Computed values

## single gold adatom on a suspended hexagonal SiO2 bilayer without defects
HSE06+rVV10 on r2SCAN+rVV10 geometries results
remark: not checked against measurements; a trap on the path costs more to leave
out-of-plane migration barrier through the layer from the landing site: 0.64 eV

## monoclinic HfO2, Ti incorporated on the Hf sublattice (Ti_Hf), most stable geometry for each charge state
DD-r2SCAN results
remark: not checked against measurements
relaxation volume at charge -1, Fermi level at the top of the valence band: -0.4 Å3
charge-state -1 relaxation volume, Fermi level pinned to the conduction band edge: -1.7 Å3

## bare α-Al2O3(0001), Al atom (in CH3Al; bonded to C, and to 3 O of the surface) of reacted AlHMe2 (split into CH3Al (on O), H (on Al) and CH3 (on Al)), coverage 0.73 per nm²
PBEsol ΔSCF on r2SCAN+rVV10 geometries results
remark: its lab check passed, but had no case like this; other products may be lower
aluminum 2p3/2 core-electron binding energy shift (ΔCEBE) from the same level in the substrate: 0.28 eV

## amorphous In-Ga-Zn oxide (In:Ga:Zn = 5:1:6), O atom (neighbours Zn at 1.94 Å (which has 5 O), In at 2.04 Å (6 O), In at 2.18 Å (4 O); 3.98 Å from the defect) at an O vacancy (charge 0; the missing O was bonded to 2 In, 1 Ga and 1 Zn; nearest metals Ga at 1.6 Å, In at 1.8 Å, Zn at 2.3 Å, In at 2.7 Å and In at 3.5 Å), 1 eV broadening, energy scale calibrated to ZnO's measured peak
r2SCAN with a full core hole results
remark: not checked against measurements; a learned potential made the glass
O K-edge XANES peak height (absolute cross section, peak 1 of 4): 0.81 Mb
O K-edge XAS intensity at the top of peak 2 of 4 (as a cross section): 0.79 Mb
O K-edge XAS peak height (absolute cross section, 3rd of 4 peaks): 0.57 Mb
O K-edge XAS peak cross-section (peak 4 of 4): 0.53 Mb

## H interstitial in low-density amorphous InGaZnO4 (5.24 g/cm³), q = +1, hydroxyl site: O coordinated by In (2.14 Å), In (2.17 Å), next O 2.72 Å away from H
DFT (r2SCAN) results
remark: a learned potential made the glass; this method's wavenumbers just missed their lab check
O-H stretching frequency in the harmonic approximation: 3748 cm⁻¹
bond length d(O-H): 0.967 angstrom
QTAIM charge of H: 0.57 e

## the reaction CCHCHC(O)CHC* → CCHCHCCHC* + O* on Rh(111)
rev-vdW-DF2 results
remark: this method missed its lab check
activation barrier relative to the adsorbed reactant: 0.88 eV

## α-cristobalite SiO2(101) with 4.9 single silanols per nm², etch step (*O)3SiF + PF5(g) → (*O)2SiF2 + *OPF4 (PF5 breaking the Si-O back bond), 1.63 nm² cell
r2SCAN+rVV10 results
remark: this method missed its lab check on barriers
activation energy from the adsorbed state: 1.06 eV
E(TS) − E(separated reactants): 0.74 eV
reverse barrier: 0.35 eV
Ea,overall (largest value of later-state energy minus earlier-state energy): 1.06 eV

## SrTiO3 with the perovskite structure, (110) film at +3% biaxial strain, space group Cc, pseudocubic axes a ≤ b
DFT-PBEsol results
remark: not checked against measurements; the cell is polar, so this may be a frozen ferroelectric's response; omits the quantum motion that keeps real SrTiO3 non-polar
polarization P from ionic displacements and formal charges: 29.0 μC/cm²